Computed values

Calculations on gaseous WF3Cl2 (name: dichlorotrifluorotungsten) with B2GP-PLYP-D3(BJ)//ωB97X-D3(BJ) (remark: not checked against measurements) yield a vertical ionization energy of 9.01 eV, an adiabatic ionization energy of 8.64 eV, a vertical electron affinity of 2.18 eV, an adiabatic electron affinity of 2.89 eV and an anion vertical detachment energy of 3.37 eV. Calculations on gaseous WH2Cl2 (name: dichlorodihydridotungsten) with PBE0-D3(BJ)//ωB97X-D3(BJ) (remark: not checked against measurements) yield a vertical ionization energy of 8.49 eV, an adiabatic ionization energy of 8.18 eV, a vertical electron affinity of 1.39 eV, an adiabatic electron affinity of 1.75 eV and an anion vertical detachment energy of 2.20 eV. Calculations on gaseous AlHFCl (name: chlorofluorohydridoaluminium) with r2SCAN-D4//ωB97X-D3(BJ) (remark: this method's mean absolute error is over its lab check's limit) yield a vertical ionization energy of 11.78 eV. Calculations on gaseous LuBr2 (name: lutetium dibromide) with r2SCAN-D4//ωB97X-D3(BJ) (remark: not checked against measurements) yield a vertical ionization energy of 7.06 eV, an adiabatic ionization energy of 6.88 eV, a vertical electron affinity of 1.44 eV, an adiabatic electron affinity of 1.56 eV and an anion vertical detachment energy of 1.71 eV. With B2GP-PLYP-D3(BJ)//ωB97X-D3(BJ), we obtain for gaseous CH2=NH (name: methanimine) a vertical ionization energy of 10.68 eV and an adiabatic ionization energy of 9.82 eV. With r2SCAN-D4//ωB97X-D3(BJ), we obtain for gaseous IrH2F2 (name: difluorodihydridoiridium) (remark: not checked against measurements) a vertical ionization energy of 9.86 eV, an adiabatic ionization energy (the cation is rearranged) of 9.74 eV, a vertical electron affinity of 1.61 eV, an adiabatic electron affinity of 2.11 eV and an anion vertical detachment energy of 2.41 eV. With r2SCAN-D4//ωB97X-D3(BJ), we obtain for gaseous TaCl(OMe) (name: chloro(methoxo)tantalum) (remark: not checked against measurements; a ground state's spin is unsure) a vertical ionization energy of 7.34 eV, an adiabatic ionization energy of 7.09 eV, a vertical electron affinity of 0.57 eV, an adiabatic electron affinity of 0.62 eV and an anion vertical detachment energy of 0.82 eV. With ωB97M-V//ωB97X-D3(BJ), we obtain for gaseous Zr(MeCp)2(OMe) (name: methoxobis(methylcyclopentadienyl)zirconium) (remark: not checked against measurements) a vertical ionization energy of 5.48 eV and an adiabatic ionization energy of 5.41 eV. With r2SCAN-D4//ωB97X-D3(BJ), we obtain for gaseous Ir(PMe3) (name: (trimethylphosphine)iridium) (remark: not checked against measurements) a vertical ionization energy of 6.79 eV and an adiabatic ionization energy of 6.65 eV. With B2GP-PLYP-D3(BJ)//ωB97X-D3(BJ), we obtain for gaseous Al(iPr)2 (name: diisopropylaluminium) (remark: not checked against measurements) a vertical ionization energy of 6.61 eV, a vertical electron affinity of 0.65 eV, an adiabatic electron affinity of 0.98 eV and an anion vertical detachment energy of 1.23 eV. Calculations on gaseous Co(SiH3)(CO)2 (name: dicarbonyl(silyl)cobalt) with B2GP-PLYP-D3(BJ)//ωB97X-D3(BJ) (remark: not checked against measurements; a ground state's spin is unsure) yield a vertical ionization energy of 8.28 eV and a vertical electron affinity of 0.98 eV. With ωB97M-V//ωB97X-D3(BJ), we obtain for gaseous B(CH2Ph)Cl2 (name: (benzyl)dichloroborane) a vertical ionization energy of 8.90 eV and an adiabatic ionization energy of 8.62 eV. Calculations on gaseous Ni(NH2) (name: amidonickel) with CCSD(T)//ωB97X-D3(BJ) (remark: not checked against measurements; spin-contaminated) yield a vertical ionization energy of 7.61 eV, an adiabatic ionization energy of 7.63 eV and a vertical electron affinity of 0.76 eV. Calculations on gaseous W(NtBu)2 (name: bis(tert-butylimido)tungsten) with r2SCAN-D4//ωB97X-D3(BJ) (remark: not checked against measurements) yield a vertical ionization energy of 6.46 eV, an adiabatic ionization energy of 6.43 eV, a vertical electron affinity of 1.04 eV, an adiabatic electron affinity of 1.26 eV and an anion vertical detachment energy of 1.44 eV. Calculations on gaseous Co(CO)(NO) (name: carbonyl(nitrosyl)cobalt) with CCSD(T)//ωB97X-D3(BJ) (remark: not a one-electron transition, so may not be a spectrum's first strong band) yield a vertical ionization energy of 7.50 eV. With B2GP-PLYP-D3(BJ)//ωB97X-D3(BJ), we obtain for gaseous Sb(CF3)3 (name: tris(trifluoromethyl)antimony) (remark: not checked against measurements) a vertical ionization energy of 10.83 eV, an adiabatic ionization energy of 10.09 eV, a vertical electron affinity of 0.30 eV, an adiabatic electron affinity of 1.35 eV and an anion vertical detachment energy of 3.07 eV.